With PBEsol, we obtain for orthorhombic O5 Ta2 in Pmmn (+2.25% [010] uniaxial strain, lateral dimensions fixed) a directionally averaged hole effective mass (harmonic mean) of 2.234 mₑ, an elastic strain energy of 7.653 meV atom⁻¹ and an axial stress under uniaxial loading (tensile positive) of 8.166 GPa.
Calculations on trigonal As1 Br1 Zn2 in P3m1 with LDA yield a V/N of 24.1 Å³ per atom.
With LDA, we obtain for trigonal Se in P3_121 (+0.75% biaxial strain parallel to (0001)) a conduction-band effective mass of 0.09 mₑ.
Calculations on rhombohedral C1 Ca2 O6 Si1 in R32 with PBEsol (remark: doubtful: it includes the strain energy of another functional's geometry) yield a ΔH_f of -2.50 eV/atom.